[HSE] LuCoAl2 (space group Cmcm): enthalpy of formation = -0.4 eV/atom
[vdW-DF] NbRu4Al3 (space group I4/mmm) (remark: doubtful: it includes the strain energy of another functional's geometry): enthalpy of formation = -0.6 eV/atom
[r2SCAN+SOC] VMo3B4 (space group Cmc2_1), ordered, space group Cmc21, 50% unlike pairs (remark: doubtful: it includes the strain energy of another functional's geometry): enthalpy of formation = -0.6 eV/atom
[SevenNet-l3i5 (machine-learned potential)] KAgO2 (space group Pmmm): enthalpy of formation = -0.7 eV/atom
[GGA-PBEsol] MoCu3S4 (space group Ima2): enthalpy of formation = -0.3 eV/atom
[optPBE-vdW] C3Ge12Si (space group R3m) (remark: doubtful: it includes the strain energy of another functional's geometry): enthalpy of formation = 0.5 eV/atom
[LAK] ordered SrCuSn0.5Ge1.5 (space group Amm2) (remark: doubtful: it includes the strain energy of another functional's geometry): enthalpy of formation = -0.3 eV/atom
[GGA-PBEsol] Hg2CdTe3 (space group I4/mmm): enthalpy of formation = -0.1 eV/atom